Ta2PTe7I2 (P1), long dopant–dopant distance by HSE06+D3(BJ) => calculated gap between the highest occupied and lowest unoccupied levels 0.224 eV